Task: estimate the DFT (LDA) result for V3S4Se2 (P-3m1, no. 164) (+1% uniaxial strain along [11-20]) (remark: doubtful).
Answer: net magnetic moment μ 0.00 Bohr magnetons per atom